Li6TaNbO8 (Pm) / r²SCAN / mixing enthalpy with respect to Pmn21 Li3NbO4 and Pmn21 Li3TaO4: 0.009 meV per atom